With r2SCAN, we obtain for Ga$_2$VNb$_2$ (P4/mbm, #127) a resistivity–mean free path product along the worst axis of 26.1 ×10⁻¹⁶ Ω m² and a degree of spin polarization of the current of -28 %.